Calculated properties

Crystal & Space group & Case & Method & Remark & Surface formation energy [J/m^2] \\
\hline
Ti$_3$Ge (100) & Cmcm & 9.0 Å film & DFT (PBEsol) & - & 2.45 \\
Pb5STe4 & C2/m & (100) surface, 12.9 Å film & r²SCAN+rVV10+SOC & doubtful: it includes the strain energy of another functional's geometry & 0.40 \\
IrTe$_5$ (010) & C2/m & 4.1 Å film & PET-OMat-S (machine-learned potential) & - & 0.33 \\
Ba5Sr4Mg & P4/mmm & (110) surface, 9.2 Å film & r2SCAN meta-GGA & - & 0.35 \\
Pb3S2Se & P21/m & (010) surface, 9.0 Å film & r2SCAN meta-GGA & - & 0.26 \\
GaPdY$_2$ (110) & P4/mmm & 9.9 Å film & HSE06 hybrid DFT & doubtful: it includes the strain energy of another functional's geometry & 1.10 \\
Sc3NiZn2 & P4/mmm & (110) surface, 4.6 Å film & BEEF-vdW & doubtful: it includes the strain energy of another functional's geometry & 1.31 \\
ordered AgAlS$_{0.5}$Se$_{1.5}$ (100) & C2 & 16.3 Å film & rVV10 & doubtful: it includes the strain energy of another functional's geometry & 0.86 \\
ScSbTe$_3$ (010) & Pnma & 6.3 Å film & DFT (PBEsol) & - & 0.59 \\
Ga4AlSb5 & I-4m2 & (100) surface, 6.5 Å film & DFT-LDA & doubtful: it includes the strain energy of another functional's geometry & 0.68 \\
Bi$_2$Mg$_6$N (111) & Fm$\bar{3}$m & 5.2 Å film & HSE06 hybrid DFT & doubtful: it includes the strain energy of another functional's geometry & 0.60 \\
K$_{2}$NaCdF$_{6}$ & I4/m & (100) facet, 9.0-Å-thick slab & DFT (PBEsol) & - & 0.35 \\
Ag$_2$SiS$_3$ (100) & Cmc2$_1$ & 11.4 Å film & DFT-LDA & doubtful: it includes the strain energy of another functional's geometry & 0.22 \\
In$_2$Rh (10$\bar{1}$0) & P$\bar{6}$2m & 12.8 Å film & HISS & doubtful: it includes the strain energy of another functional's geometry & 1.08 \\
Nb$_5$Ti (100) & Cmmm & 9.2 Å film & DFT (PBEsol) & - & 2.23 \\
fluorite-type neptunium dihydride (111) & - & 11.8 Å film & PBEsol+SOC & not the ground state; doubtful: differences from other cells or methods may come from unequal k-meshes, smearings or other settings & 1.18 \\
Sc$_3$Se (001) & Cmcm & 16.9 Å film & MACE-MPA-0 (machine-learned potential) & - & 1.40 \\
AgZr$_2$Sc$_2$ (110) & I4/mmm & 4.5 Å film & DFT (PBEsol) & - & 1.32 \\
NiAgAl2 & P4/mmm & (110) surface, 12.3 Å film & r2SCAN meta-GGA & - & 1.30 \\
K3Sb2 & C2/c & (110) surface, 12.9 Å film & DFT (PBEsol) & - & 0.22 \\
WO2 & Fm-3m & (110) surface, 13.8 Å film & PET-OMAD-S (machine-learned potential) & - & 1.73 \\
barium magnesium tetrafluoride (010) & Cmc2$_1$ & 7.3 Å film & PET-MAD-S 1.6 (machine-learned potential) & - & 0.38 \\
AlNi$_8$ (001) & I4/mmm & 5.2 Å film & DFT-LDA & doubtful: it includes the strain energy of another functional's geometry & 3.20 \\
Ga3Al2P5 & Imm2 & (100) surface, 5.8 Å film & DFT (PBEsol) & - & 0.99 \\
AlTa$_2$C MAX phase (10$\bar{1}$0) & - & 13.3 Å film & HSE06 hybrid DFT & doubtful: it includes the strain energy of another functional's geometry & 3.28 \\
Ga$_2$In$_2$Mg$_7$ (100) & C2/m & 3.4 Å film & rMS-RPBEl & doubtful: it includes the strain energy of another functional's geometry & 0.78 \\
HgCsBrI$_2$ (001) & P2$_1$/m & 8.2 Å film & HSE06 hybrid DFT & - & 0.04 \\
Cu$_2$Pd (001) & I4/mmm & 4.5 Å film & TM & doubtful: it includes the strain energy of another functional's geometry & 2.19 \\
Pd5Au & C2/m & (100) surface, 6.8 Å film & r2SCAN meta-GGA & - & 1.46 \\
ZrTa2Si2 & P4/mbm & (101) surface, 9.3 Å film & MACE-MPA-0 (machine-learned potential) & - & 2.37 \\
Hf$_{2}$WIrO$_{8}$ & Cmm2 & (100) facet, 10.2-Å-thick slab & MACE-MPA-0 (machine-learned potential) & - & 1.07 \\
MoZr$_2$Mg (110) & P4/mmm & 4.8 Å film & DFT (PBEsol) & - & 1.67 \\